Calculated properties

1. (0 1 0)-oriented Pb$_{2}$SrCs$_{2}$Se$_{4}$ surface (C2/m), 8.6 Å film: GGA-PBEsol electron affinity χ 2.4 eV